{"compound": "InGa4AlAs5N", "space_group": "#143", "method": "PBEsol", "ΔHf [eV per atom]": -0.28}
{"compound": "Mg-Ga compound Mg2Ga", "space_group": "#189", "system": "Pb-for-Mg substitution (Pb_Mg) (13-fold site), 1 out of 18", "method": "LDA", "remark": "doubtful: it includes the strain energy of another functional's geometry", "substitution energy [eV]": 0.37}
{"compound": "LuTaN2O", "space_group": "#69", "method": "HSE06", "volume per atom [Å³ per atom]": 12.0}
{"compound": "Co4Zn", "space_group": "I4/m", "system": "(100) surface, 8.3 Å film", "method": "HISS", "remark": "doubtful: the cells may be in different spin or electronic states, so their differences needn't come from the stated change", "magnetic moment per atom [Bohr magnetons per atom]": 1.45}